Calculated properties

Within PBEsol, CsLiSO4 in F-43m (on the lattice of CsLiSeO4) is found to have a softest optical mode frequency at q = 0 (negative if unstable) of 49.24 1/cm, a direction-averaged optical dielectric constant of 2.236, a directionally averaged long-wavelength refractive index of 1.495 and a birefringence n_∥ − n_⊥ relative to the optic axis of 0.000.